formula & space group & system & functional & remark & result \\
\hline
single Ru atom on unsupported graphene with a six-carbon hole (one ring) functionalized with F, one per rim atom on all 6 rim atoms & - & - & RPBE on r2SCAN+rVV10 geometries & not checked against measurements; a trap on the path costs more to leave; the highest hop lies on one face, not in the crossing & penetration barrier through the sheet from the landing site 1.14 eV \\
bare RuAl(110) & - & surface Ru atom (bonded to H, 6 Al and 4 Ru; level with the adsorbate-free surface's top heavy atom; one of 2 alike) beside intact adsorbed ZrCp(NMe2)3, coverage 1.00 per nm² & r2SCAN ΔSCF on r2SCAN+rVV10 geometries & its lab check passed, but had no case like this; its calibration, in a metal, may not carry over & E$_B$(Ru 3d5/2) (E$_F$ = 0, calibrated to one experimental line) 278.52 eV \\
rock-salt magnesium oxide & - & scandium replacing magnesium (Sc$_\text{Mg}$), q = +1, n$_{def}$ = 1 × 10²⁰ cm⁻³, no scattering by free carriers & PBEsol (partly with r2SCAN force constants) + T-matrix and Boltzmann transport & the same calculation in r2SCAN missed its lab check on dopants that give free carriers & average phonon-defect scattering rate at 2 THz due to the mass difference only 0.080 ns⁻¹; average phonon-defect scattering rate at 3 THz due to the mass difference only 0.51 ns⁻¹; average phonon-defect scattering rate at 4 THz due to the mass difference only 2.2 ns⁻¹; average phonon-defect scattering rate at 6 THz due to the mass difference only 40 ns⁻¹; average phonon-defect scattering rate at 8 THz due to the mass difference only 42 ns⁻¹; average phonon-defect scattering rate at 12 THz due to the mass difference only 14 ns⁻¹ \\
SiH$_3$N(CH$_3$)$_2$ + NH$_2$ → SiH$_2$N(CH$_3$)$_2$ + NH$_3$ (abstraction, gas phase) & - & - & PBE0-D3(BJ)//ωB97X-D3(BJ) & the same calculation in ωB97M-V missed its lab check on activation energies & ΔH‡(298 K) relative to separated reactants on the doublet surface -4.0 kJ/mol \\
a-Y$_2$O$_3$ on a-SiO$_2$ & - & O atom (bonded to 4 Y at 2.26 to 2.38 Å; 5.4 Å into the amorphous Y2O3 from the interface) in a stack & HSE06 ΔSCF & atoms' shifts narrowly missed their lab check; one small model of the interface & O 1s core-level shift with respect to the mean binding energy in the a-Y$_2$O$_3$ interior 0.07 eV \\
rutile TiO2 with 2 In for Ti and 2 Cl for O in 8 formula units & - & lowest arrangement found, stress-free, space group Imma, the ideal rutile cell's axes a ≤ b, single domain at 0 K and fixed strain & DFT-PBEsol & the same calculation in r2SCAN+rVV10 missed its lab check; undoped rutile TiO2 comes out much too soft & directionally averaged static relative permittivity ε$_r$ 153; static dielectric constant ε$_0$ in the a direction 212; ε$_b$(0) 212; static permittivity ε$_c$ 36.2 \\
fluorinated wurtzite ZnO(0001), with 5.6 bridging F per nm², after adsorbing 1.8 HF per nm² & - & 1.08 nm² cell & r2SCAN+rVV10 & a rebuilt layer, which a real surface needn't reach; the polar slab has an unscreened field & average Bader charge of added F bonded to 3 Zn, at least one of which lies more than 0.6 Å above it -0.80 e; avg. F-Zn bond length (added F bonded to 3 Zn, ≥1 of them over 0.6 Å above it) 2.099 angstrom \\
the aqueous equilibrium [Au(H2O)2]⁺ + C5H7O2⁻ ⇌ [Au(C5H7O2)(H2O)] + H2O & - & ligand, in any protonation state: acetylacetonate & ωB97M-V/SMD//B3LYP-D4 with 12 explicit outer waters plus a DLPNO-CCSD(T) correction found without them & the same calculation in ωB97M-V/SMD missed its lab check; the method's mean absolute error on like measurements is 2.3 log units & decadic logarithm of the complexation constant at 25 °C 16.4 \\
P21/c monoclinic phase of Hf$_{0.5}$Zr$_{0.5}$O$_2$ with Zn dopants at 3.12% of cation sites and charge-neutralizing O vacancies at 1.56% of sites & - & -2% biaxial strain relative to the polar phase's (001) plane, lowest-energy orientation for this phase, one Zr$_{16}$Hf$_{15}$ZnO$_{63}$ SQS cell & DFT (LDA) & not checked against measurements & ε$_r$^S (static, mean) 17.5; zero-frequency out-of-plane permittivity, strain-clamped, with the long axis along the film normal and an in-plane twofold axis 15.1; one third of the trace of the optical dielectric tensor 5.14; minimum principal static dielectric constant (clamped, constant strain) 14.8; intermediate principal value of the clamped static dielectric tensor 18.4; largest principal static dielectric constant at fixed strain 19.4 \\
a-In–Ga–Zn–O with cation ratio In:Ga:Zn = 2:1:3 & - & O atom (bonded to 1 In and 3 Zn at 1.96 to 2.14 Å), defect-free, melt-quenched sample 1 & LAK on r2SCAN geometries & such values missed their lab check; a learned potential made the glass & ¹⁷O quadrupole coupling constant (C_Q) -1.96 MHz \\
bare W(110) & - & tetrakis(ethylmethylamido)hafnium adsorbed on a full inhibitor layer of acetic acid (bound by AcOH → C2H3O2* + ½ H2; 7.4 per nm²), less one molecule per cell,, 1.48 nm² cell, gas at 10 Pa & transition-state theory on r2SCAN+rVV10 & not checked against measurements; with estimated vibrations & log10 of the equilibrium fractional coverage by the intact molecule at 250 °C, ignoring reactions -11.7 \\
Mo grown pseudomorphically on Al(111) & - & - & DFT-PBEsol & the same calculation in r2SCAN+rVV10 missed its lab check on wetting & layer 1 addition energy per atom, relative to the equilibrium bulk metal (negative: wets) 1.03 eV; ΔE$_f$ (ML 2) per atom vs. unstrained bulk metal 0.09 eV; ΔE$_f$ (ML 3) per atom vs. unstrained bulk metal 0.35 eV; change in surface energy on adding the first monolayer, relative to the bulk metal 2.35 J m-2; E$_b$ per atom at 1 ML vs. free atoms (positive = bound) 6.09 eV; burial energy per atom of the first monolayer, below the substrate's top layer -1.09 eV \\
CaSi2 & R-3m & Si vacancy & DFT (r2SCAN) & not checked against measurements; a lower path may exist; an unusually large prefactor, for which the harmonic approximation is untested & ν* (Vineyard), ∥ c 34000 THz \\
the coincidence interface of Si-terminated CoSi2(111) with two sheets of graphene & - & matched at 3:7 surface cells, rotated by 10.9°, graphene strained by 0.1% and 0.1% & DFT (r2SCAN) & not checked against measurements; an idealized interface & work of separation for cleavage within the CoSi$_2$, with its interfacial layer left attached 3.23 J m-2 \\
Au & Fm-3m & jump of one solute Pd atom into a neighboring Au vacancy, 2.92 Å jump with fractional vector 0, 0.5, 0.5 & DFT-PBEsol & not checked against measurements & forward hop barrier 1.01 eV \\
a free-standing (110) film of 6 cation layers cut from tetragonal (P42/nmc) Hf0.5Zr0.5O2 & - & indexed on a 3.6 × 3.6 × 5.2 Å cell, Hf and Zr in alternate planes, with 1 NH3 taken up on each face per 26 Å² cell & PBEsol on r2SCAN+rVV10 geometries & not checked against measurements & parent-crystal ΔE vs. bulk monoclinic (P21/c) 106.6 meV per cation \\
amorphous In-Zn mixed oxide with a molar In-to-Zn ratio of 1:3 & - & O atom (bonded to 4 Zn; 3.26 Å from the defect) at an O vacancy (charge 0; the missing O was bonded to 1 In and 3 Zn; nearest metals Zn at 1.8 Å, Zn at 1.8 Å, Zn at 1.8 Å, In at 2.2 Å and Zn at 3.1 Å) & LAK on r2SCAN geometries & such values missed their lab check; a learned potential made the glass; includes a lasting rearrangement of the glass & ¹⁷O quadrupole coupling constant (C_Q) -2.18 MHz \\
gaseous HfMeF & - & name: fluoro(methyl)hafnium & ωB97M-V without VV10//ωB97X-D3(BJ) & not checked against measurements; the spin-orbit correction may lower a closed shell slightly too much & orientationally averaged static electronic polarizability 12.8 Å^3 \\
N$_2$* → 2 N* on Mo(321) & - & - & rev-vdW-DF2 & this method missed its lab check & intrinsic activation energy of the surface step, from the adsorbed reactant 0.22 eV; transition-state energy relative to the gas-phase reactant -1.69 eV \\
aqueous reaction HOOCCOOH + Sn(OH)3(OSn(OH)3) → Sn(OH)3(OC(O)(C(O)(OH))) + Sn(OH)4 & - & 1 M undissociated species in pure water, implicit solvent only & DLPNO-CCSD(T)/CBS//B3LYP-D4 plus ωB97M-V/SMD solvation & checked against only a few measurements & change in Gibbs energy on reaction at 25 °C -9.0 kJ/mol \\
SiO$_2$ layer on the (111) surface of silicon & - & O atom (bonded to 1 H at 0.98 Å and 2 Si at 1.74 Å; bonded to the added H; 5.2 Å into the amorphous SiO2 from the interface) at interstitial H (charge +1; 5.1 Å into the amorphous SiO2 from the interface) in a stack & hybrid DFT (HSE06) & one small model of the interface & ground-state intrinsic atomic orbital charge q$_{IAO}$ of O -0.76 e \\
an α-In2Se3-type monolayer of Ga2Se3 & - & at -4% biaxial strain, in a form with sixfold metals and the middle anion moved along a lattice vector, on the polar form's lattice & DFT (r2SCAN) & not checked against measurements & ΔE relative to the polar phase 87.54 meV per 5-atom cell \\
the reaction SiF2CH3* → SiFCH3* + F* on Si-terminated tetragonal WSi2(112) & - & - & harmonic transition-state theory on r2SCAN+rVV10//rev-vdW-DF2 & the same calculation in rev-vdW-DF2 missed its lab check on barriers; no saddle, as the path falls straight to the products & log10 of the forward rate constant in s⁻¹ at 200 °C 9.1; log10 of the forward rate constant in s⁻¹ at 300 °C 9.7; log10 of the forward rate constant in s⁻¹ at 400 °C 10.0; log10 of the reverse rate coefficient in s⁻¹ per surface site at 300 °C, for unit coverages of the reacting species 7.6 \\
Ru(0001) with 1 ML of H in fcc sites & - & C atom (in C6H19N2Si, which has no bond to the surface; bonded to 3 H and Si; C-Si 1.84 Å) of reacted SiMe2(NMe2)2 (turned into C6H19N2Si (with H from the slab, with no bond to the surface)), surface coverage 0.99 nm⁻² & r2SCAN ΔSCF on r2SCAN+rVV10 geometries & not checked against measurements; other products may be lower & initial-state part of the C 1s shift (relative to C bonded to 3 H and Si in gaseous SiMe2(NMe2)2, after adding the adsorbate-free surface's work function) 2.46 eV \\